Simulation summary

monoclinic Te₂AsPCl₂ [No. 6]
functional: HSE06+D3
ρ: 4.415 g cm⁻³
mean nearest-neighbour distance: 2.468 Å
average bond length from As to its 6 closest atoms: 2.746 Å
average bond length from P to its 6 closest atoms: 2.871 Å

monoclinic SrPtAs₂O₈ [No. 12]
functional: DFT-r2SCAN
ρ: 5.678 g cm⁻³
lattice constant a: 8.046 Å
cell parameter along the b axis: 5.435 Å
length of lattice vector c: 7.515 Å
β (conventional cell): 93.72 deg
average distance from the Sr site to its 6 nearest neighbors: 2.596 Å

tetragonal ordered In₀.₅Al₀.₅Te [No. 140]
functional: DFT-PBEsol
ρ: 5.704 g cm⁻³
mean nearest-neighbour distance: 2.818 Å
lattice constant a: 8.324 Å
length of lattice vector c: 6.671 Å
average distance from the Te site to its 2 nearest neighbors: 2.646 Å

monoclinic Na₂HgBr₃Cl [No. 8]
functional: DFT-r2SCAN
ρ: 4.141 g cm⁻³
mean nearest-neighbour distance: 2.717 Å
cell parameter along the b axis: 4.165 Å
average distance from the Na site to its 7 nearest neighbors: 3.178 Å

trigonal BAl₃N₂P₂ [No. 156]
functional: DFT-r2SCAN
ρ: 2.647 g cm⁻³
mean nearest-neighbour distance: 1.925 Å
lattice constant a: 3.501 Å
length of lattice vector c: 10.74 Å
average distance from the B site to its 4 nearest neighbors: 1.899 Å

hexagonal Mo₄InB₂P [No. 187]
functional: DFT-r2SCAN
ρ: 8.210 g cm⁻³
mean nearest-neighbour distance: 2.309 Å
lattice constant a: 3.189 Å
length of lattice vector c: 12.66 Å
d_avg (Mo site to first-shell neighbours): 2.279 Å

InAl3N2As2 [Cm]
functional: DFT-r2SCAN
ρ: 4.614 g cm⁻³
mean nearest-neighbour distance: 2.126 Å
lattice constant a: 13.38 Å
cell parameter along the b axis: 3.566 Å
length of lattice vector c: 6.350 Å
β (conventional cell): 117.4 deg

B2 MoAl
functional: DFT-r2SCAN
ρ: 6.782 g cm⁻³
mean nearest-neighbour distance: 2.694 Å
lattice constant a: 3.111 Å
average distance from the Al site to its 8 nearest neighbors: 2.694 Å

trigonal CaInSiH [No. 156]
functional: DFT-HSE06
ρ: 3.829 g cm⁻³
mean nearest-neighbour distance: 2.236 Å
lattice constant a: 4.298 Å
length of lattice vector c: 4.987 Å
average distance from the Si site to its 3 nearest neighbors: 2.588 Å

Y4Rh4Pb3Si [I4mm]
functional: DFT-r2SCAN
ρ: 8.850 g cm⁻³
mean nearest-neighbour distance: 2.726 Å
lattice constant a: 6.177 Å
length of lattice vector c: 13.94 Å
average bond length from Si to its 4 closest atoms: 2.463 Å
average bond length from Pb to its 4 closest atoms: 2.821 Å

tetragonal ordered Cs₁.₅Rb₀.₅S [No. 115]
functional: DFT-r2SCAN
ρ: 3.462 g cm⁻³
mean nearest-neighbour distance: 3.486 Å
lattice constant a: 5.708 Å
length of lattice vector c: 8.071 Å
average distance from the S site to its 8 nearest neighbors: 3.496 Å

tetragonal Co₄Pd₃Pt [No. 139]
functional: DFT-r2SCAN
ρ: 11.72 g cm⁻³
mean nearest-neighbour distance: 2.651 Å
lattice constant a: 5.347 Å
length of lattice vector c: 7.435 Å
average bond length from Pt to its 12 closest atoms: 2.659 Å
average bond length from Pd to its 12 closest atoms: 2.659 Å

trigonal ordered Cd₀.₃₇₅Zn₀.₆₂₅O [No. 156]
functional: DFT-r2SCAN
ρ: 6.158 g cm⁻³
mean nearest-neighbour distance: 1.997 Å
lattice constant a: 3.337 Å
length of lattice vector c: 22.15 Å
average distance from the Cd site to its 4 nearest neighbors: 2.162 Å

tetragonal iron disilicide (FeSi₂) [No. 140]
functional: DFT-r2SCAN
remark: not the ground state
ρ: 5.090 g cm⁻³
mean nearest-neighbour distance: 2.392 Å
lattice constant a: 5.593 Å
length of lattice vector c: 4.673 Å
average distance from the Fe site to its 10 nearest neighbors: 2.403 Å
measured: FeSi2 (Cmce): density = 4.93 g/cm³ (298 K, pycnometric)

tetragonal CsBaP [No. 129]
functional: DFT-r2SCAN
ρ: 3.873 g cm⁻³
mean nearest-neighbour distance: 3.301 Å
lattice constant a: 5.617 Å
length of lattice vector c: 8.186 Å
average distance from the Ba site to its 4 nearest neighbors: 3.214 Å

tetragonal Sr₂K₂NiO₂Se₂ [No. 139]
functional: DFT-PBEsol
ρ: 4.578 g cm⁻³
mean nearest-neighbour distance: 2.584 Å
lattice constant a: 4.080 Å
length of lattice vector c: 21.88 Å
average distance from the K site to its 8 nearest neighbors: 2.981 Å